First-principles data

| Crystal | Symmetry | Functional | Volume per atom [Å³/atom] |
|---|---|---|---|
| PbSn3Te4 | Pm-3m | r2SCAN+rVV10 | 32.6 |
| WTeSe | P-6m2, #187 | r2SCAN+rVV10 | 23.1 |